Simulation summary

compound, case, method, time of the highest potential energy [fs], distance of the struck atom from its site (at the highest potential energy) [Å], closest N-N approach in the cell [Å], closest N-O approach in the cell [Å], closest N-Si approach in the cell [Å], closest O-O approach in the cell [Å]
disilicon dinitride oxide, "struck Si lattice atom, sinoite structure, axes c < b < a, bonded to 3 N and 1 O, 200-atom cell at 0 K, kicked along [0.15 0.22 -1], 48° from pointing at a bonded neighbour, on a line that passes 0.8 Å from the N atom 3.1 Å ahead, one trajectory after a recoil of 61.6 eV", r²SCAN molecular dynamics, 71.3, 2.36, 1.07, 1.52, 1.17, 2.31